DFT results

formula	case	functional	d_min(Sb_ads-Cu_surf) [Å]
SbI₃ adsorption complex on clean Cu(111)	coverage 1.14 per nm², reacted: split into Sb (on Cu) and 3 × I (on Cu), 3 I-Sb bonds opened	rev-vdW-DF2	2.52